## WB6 (R-3m)
DFT-r2SCAN results
energy relative to competing phases: 85 meV per atom
atomisation energy per atom: 6.54 eV per atom
density of states at the Fermi level: 0.20 per eV per atom

## Rh4O3 (R32, rhombohedral)
DFT-r2SCAN results
energy relative to competing phases: 73 meV per atom
density of states at the Fermi level: 0.40 per eV per atom